DFT results

When an O atom (bonded to 4 Zn at 1.94 to 2.01 Å) in In-Zn-O in the amorphous phase (In:Zn at. ratio 1:5) (melt-quench model no. 1, without defects) is calculated with LAK on r2SCAN geometries (remark: such values missed their lab check; a learned potential made the glass), the C_Q(¹⁷O) is -1.73 MHz.